Simulation summary

At the HSE06 hybrid DFT level, CuAlSeS in I212121 shows a net magnetization of 0.00 μB/atom.

According to r2SCAN meta-GGA, Sc17Mo3TcO35F in P1 (remark: the magnetic order is undecided) has a net magnetization of 0.05 μB/atom.

At the r2SCAN meta-GGA level, Ag4Hg4V3O12(PO4) in C2 shows a net magnetization of 0.00 μB/atom.

At the r2SCAN meta-GGA level, AgHg7Mg8Te16 in P-4 shows a net magnetization of 0.00 μB/atom.

According to r2SCAN meta-GGA, Co3Fe2Hf in P-3m1 has a net magnetization of 1.75 μB/atom.

According to DFT (PBEsol), Au11Mg6ReSc6Sn12 in Pm has a net magnetization of 0.00 μB/atom.

At the r2SCAN+rVV10 level, La2Bi in I4/mmm shows a net magnetization of 0.31 μB/atom.

At the r2SCAN+rVV10 level, HgSrTe2 in I4/mcm shows a net magnetization of 0.00 μB/atom.

According to r2SCAN meta-GGA, Mn2Nd2O7 in Fd-3m (remark: 4f moments left out) has a net magnetization of 0.55 μB/atom.

According to r2SCAN+rVV10, scheelite-type silver perrhenate has a net magnetization of 0.00 μB/atom.

At the HSE06 hybrid DFT level, KNb3O8 (potassium triniobate) in P2_1/m shows a net magnetization of 0.00 μB/atom.

At the r2SCAN+rVV10 level, Ag7As9Bi8 in P2_1/m shows a net magnetization of 0.00 μB/atom.

According to r2SCAN meta-GGA, K3VO4 (tripotassium vanadate) in P2_13 has a net magnetization of 0.00 μB/atom.

According to r2SCAN+rVV10, AsGdPb15S15 in R-3m (remark: the magnetic order is undecided) has a net magnetization of 0.22 μB/atom.

According to r2SCAN meta-GGA, Cu3O12Ta4 in R32 (remark: the magnetic order is undecided) has a net magnetization of 0.05 μB/atom.

According to r2SCAN meta-GGA, O33Ta28 in P4/mmm has a net magnetization of 0.00 μB/atom.

According to DFT (PBEsol), Cu3O19Ta7 in P6_3/m has a net magnetization of 0.00 μB/atom.

According to r2SCAN meta-GGA, Co2N3W in Cm has a net magnetization of 0.00 μB/atom.

According to r2SCAN+rVV10, InTe3Th4 in Im-3m has a net magnetization of 0.00 μB/atom.

According to r2SCAN+rVV10, HNOSn in R3m has a net magnetization of 0.00 μB/atom.

According to r2SCAN meta-GGA, GeRu2Si in P2_1 has a net magnetization of 0.00 μB/atom.

At the r2SCAN meta-GGA level, Bi2HgIr11Pt2Sn12 in R-3m shows a net magnetization of 0.00 μB/atom.

At the r2SCAN+rVV10 level, As2Ca2CdMgTe in R3m shows a net magnetization of 0.00 μB/atom.

According to r2SCAN+rVV10, Hf2TeSe3 in C2/m has a net magnetization of 0.00 μB/atom.

According to r2SCAN meta-GGA, WC-type ruthenium monoboride has a net magnetization of 0.00 μB/atom.

At the r2SCAN meta-GGA level, guanajuatite (bismuth(III) selenide) shows a net magnetization of 0.00 μB/atom.

At the r2SCAN meta-GGA level, C3Pt2Zr4 in P-3m1 shows a net magnetization of 0.00 μB/atom.

According to r2SCAN meta-GGA, As5Zr4 in P6_3/mmc has a net magnetization of 0.00 μB/atom.

According to r2SCAN+rVV10, Ba4O12W3 in R-3m has a net magnetization of 0.00 μB/atom.

According to r2SCAN+rVV10, Bi8Se in P-3m1 has a net magnetization of 0.00 μB/atom.

According to r2SCAN meta-GGA, LiScTi2O6 in R3 has a net magnetization of 0.00 μB/atom.

According to r2SCAN meta-GGA, AlSiY in I4_1md has a net magnetization of 0.00 μB/atom.